Simulation summary

With HSE06@PBE, we obtain for Ge5SiN8 (space group I-4) (-1.5% biaxial strain in the (100) plane) a calculated E_g of 3.81 eV.
Calculations on a two-dimensional crystal of MoSeTe with r²SCAN yield a calculated E_g of 1.33 eV.